First-principles data

Calculations on GaAlAsSb in P3m1 with PBE+D3 yield a formation energy of -0.23 eV/atom.
Calculations on Zr2Si3C3Sn2 in P3m1 with rev-vdW-DF2 yield a formation energy of 0.26 eV/atom.
Experiment gives ZnSiO3 (phase not stated) a formation enthalpy of -1260 kJ/mol (298 K). Calculations on ZnSiO3 in Cm with DFT (PBE) yield a formation energy of -1.95 eV/atom.
Calculations on ordered W0.5Mo0.5O3 in P21 with SCAN (remark: doubtful: it includes the strain energy of another functional's geometry) yield a formation energy of -2.19 eV/atom.
With DFT (PBEsol), we obtain for Cd2Hg2SeSTe2 in Pmm2 a formation energy of -0.30 eV/atom.
With SCAN, we obtain for ordered YMg1.5Cd2.5 in Amm2 (remark: doubtful: it includes the strain energy of another functional's geometry) a formation energy of -0.19 eV/atom.
In the lab, HfO2 (monoclinic, P21/c) shows a formation enthalpy of -3.93 eV/atom (298 K). Calculations on cubic HfO2 in Fm-3m with DFT (PBE) yield a formation energy of -3.48 eV/atom.
With DFT (PBE), we obtain for the yttrium cobalt aluminum silicide YCo3AlSi in P6/mmm a formation energy of -0.57 eV/atom.
Calculations on Sc5InN6 in P2/m with r2SCAN meta-GGA yield a formation energy of -1.80 eV/atom.
With PET-OMAD-S (machine-learned potential), we obtain for In2AlBAs4 in Cm a formation energy of -0.02 eV/atom.
Calculations on the zirconium titanium nitride Zr5TiN6 in Pmmm with PET-OMat-S (machine-learned potential) yield a formation energy of -1.78 eV/atom.
Calculations on the rubidium cobalt fluoride Rb3CoF6 in I4/mmm with DFT (PBEsol) yield a formation energy of -2.35 eV/atom.